Calculated properties

According to r²SCAN ΔSCF on r²SCAN+rVV10 geometries, a Mo atom (in ClMoO2; bonded to 2 O and Cl, and to 2 O of the surface) of the adsorbed product of the step O-H* + MoO2Cl2 → O-MoO2Cl* + HCl on TiO2(001) (anatase, hydroxylated, terminal OH at 4.7 nm⁻²) (θ = 0.78 nm⁻²) (remark: not checked against measurements; the real surface's full reconstruction is left out; the product may have lower forms; less sure for a transition metal in a compound) has an initial-state ΔBE of Mo 3d5/2 (reference: Mo bonded to 2 O and 2 Cl in MoO2Cl2 vapor) of 0.44 eV.